First-principles data

triclinic C16H22O8 (space group P-1, triclinic), P = 2 GPa
functional: HSE06+D3(BJ)
remark: doubtful: the cell isn't fully relaxed
calculated smallest direct gap: 3.850 eV
hole mass (harmonic mean over directions): 2.541 m_e

tetragonal HgPb4S5 (space group I4/mmm, tetragonal)
functional: DFT (PBEsol)
calculated smallest direct gap: 0.742 eV